Simulation summary

A Zn atom (bonded to 3 O; to 4 O without the defect; 2.36 Å from the defect) at an O vacancy holding one H (charge -1; as H on metal; the missing O was bonded to 1 In, 1 Ga and 1 Zn; nearest metals Ga at 2.1 Å, Zn at 2.3 Å, Zn at 3.1 Å, In at 3.4 Å and Zn at 3.5 Å) in amorphous indium gallium zinc oxide with an atomic ratio of In:Ga:Zn = 1:3:6 was studied in r2SCAN (remark: not checked against measurements; a learned potential made the glass; it may ionize in a larger cell; metals trap two of the electrons, and in HSE06 such forms are almost never as stable as charge +1; without the cell's charged background, about 0.2 eV higher per unit of positive charge; with the core hole its sign may differ), where its initial-state Zn 1s binding-energy shift (relative to its element's mean in the defect-free film) equals 0.77 eV and its initial-state Zn 1s binding-energy shift (relative to the same atom without the defect) equals 0.67 eV. Within r2SCAN, a Zn atom (neighbours O at 1.88, 1.90 and 1.91 Å; nearest metal Zn at 2.79 Å; 2.65 Å from the defect) at an O vacancy (charge +2; the missing O was bonded to 1 In, 1 Ga and 1 Zn; nearest metals In at 2.2 Å, Zn at 2.7 Å, Ga at 2.8 Å, Zn at 3.0 Å and Zn at 3.2 Å) in amorphous InGaZnO4 of low density (5.24 g/cm³) (remark: not checked against measurements; a learned potential made the glass; without the cell's charged background, about 0.2 eV higher per unit of positive charge; with the core hole its sign may differ) is found to have an initial-state Zn 1s binding-energy shift (relative to its element's mean in the defect-free film) of 0.42 eV and an initial-state Zn 1s binding-energy shift (relative to the same atom without the defect) of 0.73 eV.